Task: estimate the ωB97X-D3(BJ) result for the abstraction saddle point of the gas-phase reaction HfF4 + SiCl3 → HfF3 + SiCl3F (doublet path).
Answer: length of the Hf-F bond being cleaved 2.27 Å, Mayer bond order of the breaking Hf–F bond 0.29, interatomic distance R(Si-F) of the incipient bond 1.74 Å and Mayer bond order between the bond-forming Si and F atoms 0.76